Simulation summary

- Bi1 Li1 Pd2 (Pm-3m): PBE (remark: doubtful: it includes the strain energy of another functional's geometry) formation enthalpy -0.34 eV/atom
- InGaSeTe (R3m): rev-vdW-DF2 formation enthalpy -0.40 eV/atom
- Br1 K1 La1 N1 (R3m): PET-OMat-S+D3(BJ) (machine-learned potential) formation enthalpy -1.53 eV/atom
- ordered PdSn<sub>0.75</sub>Si<sub>0.25</sub> (R3): PBE formation enthalpy -0.37 eV/atom
- Co1 S2 Sb1 Te2 (P-6m2): PBEsol formation enthalpy 0.00 eV/atom
- rock-salt germanium monosulfide: PET-OMat-S (machine-learned potential) (remark: doubtful: it includes the strain energy of another functional's geometry) formation enthalpy -0.21 eV/atom [experiment: GeS (orthorhombic, Pnma): formation enthalpy = -69 kJ/mol, or -0.358 eV/atom]
- VFeCl6, sheet: optB86b-vdW (remark: doubtful: it includes the strain energy of another functional's geometry) formation enthalpy -1.12 eV/atom
- calcite-type indium borate (R-3c): PBEsol formation enthalpy -2.10 eV/atom
- scandium dichloride (ScCl<sub>2</sub>) (Fm-3m): r2SCAN formation enthalpy -1.88 eV/atom
- Ba2SrTi3O9 (P4/mmm): PBEsol formation enthalpy -3.24 eV/atom
- Au2 Cu1 In1 Sn4 (Pmn2<sub>1</sub>): PBEsol formation enthalpy -0.08 eV/atom
- Bi1 Ge1 Sb1 Te4, sheet: PBEsol formation enthalpy -0.10 eV/atom
- Co1 Cu1 W6 (Pm-3): MS2 (remark: doubtful) formation enthalpy 0.19 eV/atom
- C5 Nb5 Ti1 (Cm): PBEsol formation enthalpy -0.78 eV/atom
- mercury telluride (HgTe) (P6<sub>3</sub>/mmc): PET-MAD-S 1.6 (machine-learned potential) (remark: doubtful: it relaxed to a cell whose proportions differ from the given one's by over 8%) formation enthalpy -0.07 eV/atom [experiment: HgTe (F-43m): formation enthalpy = -33.9 kJ/mol, or -0.176 eV/atom (298 K)]
- indium vanadate (InVO<sub>4</sub>) (I4<sub>1</sub>/a): r2SCAN (remark: doubtful: it includes the strain energy of another functional's geometry) formation enthalpy -2.24 eV/atom
- Bi1 H6 K1 Mg1 (P3m1): rSCAN (remark: doubtful: it includes the strain energy of another functional's geometry) formation enthalpy 0.09 eV/atom
- Bi1 Na1 O6 Zr2 (P4/mmm): SevenNet-l3i5 (machine-learned potential) formation enthalpy -2.42 eV/atom
- copper(I) bromide (CuBr) (P6<sub>3</sub>/mmc): PBEsol formation enthalpy -0.29 eV/atom [experiment: CuBr (F-43m): formation enthalpy = -104 kJ/mol, or -0.539 eV/atom (298 K)]
- Al1 As1 Ga2 N4 (P-4m2): PET-OMAD-S (machine-learned potential) formation enthalpy -0.32 eV/atom
- CdZn3O4 (P1), P1 order with 42% unlike pairs: SevenNet-0+D3(BJ) (machine-learned potential) formation enthalpy -1.34 eV/atom
- Ga1 Ir2 Sb1 (P-6m2): PBEsol formation enthalpy -0.22 eV/atom
- Ge2 S5 Sb2 (P-3m1): rev-vdW-DF2 formation enthalpy -0.35 eV/atom
- L1₂-ordered Pt<sub>3</sub>Ag: LAK formation enthalpy -0.01 eV/atom